A sheet of In2SeS was studied in PBE0@PBE, where its calculated band gap equals 3.1 eV.
Within r²SCAN+rVV10, BiSb2GaTe6 (P1) is found to have a calculated band gap of 0.3 eV.
Cu3Au-type VPt3 was studied in HSE, where its calculated band gap equals 0.0 eV.
Within HSE, a (10-10)-oriented surface of Sr3AuIn3Ge2 (strontium gold indium germanide) (P-62m, #189) (thickness t = 6.5 Å) is found to have a calculated band gap of 0.0 eV.
The (010) surface of ScMoB2 (Amm2) (9.7 Å film) was studied in HSE, where its calculated band gap equals 0.0 eV.
Within SG4, a (110)-oriented surface of MgLa2 intermetallic (P4/mmm, #123) (thickness t = 5.3 Å) is found to have a calculated band gap of 0.0 eV.
MgHgSi2P4 (I-4) was studied in r²SCAN, where its calculated band gap equals 1.8 eV.
Within r²SCAN, a (101)-oriented surface of SrGa6 intermetallic (P4/nbm, #125) (thickness t = 4.8 Å) is found to have a calculated band gap of 0.0 eV.
Y2HfP3 (I4/mmm) was studied in HSE, where its calculated band gap equals 0.0 eV.
Within HSE, the (10-10) surface of Mg2HfPt3 (P-3m1) (11.8 Å film) is found to have a calculated band gap of 0.0 eV.
IrAsTe (001) (P2_13, #198) (thickness t = 6.2 Å) was studied in HISS, where its calculated band gap equals 1.2 eV.
BeSnPSb (Cc, #9) was studied in HSE12, where its calculated band gap equals 0.9 eV.